[HSE06-D3//r²SCAN+rVV10] Zr(NMe2)4 adsorbed on amorphous SiO2 with 4.1 OH per nm², coverage 0.69 per nm², intact (remark: the same calculation in r2SCAN+rVV10 missed its lab check; one small patch, and a learned potential made the glass; the surface is metastable, as it has a lower form; at best metastable, as a reacted form is lower in r2SCAN+rVV10): energy of adsorption, negative when adsorption is favorable = -1.12 eV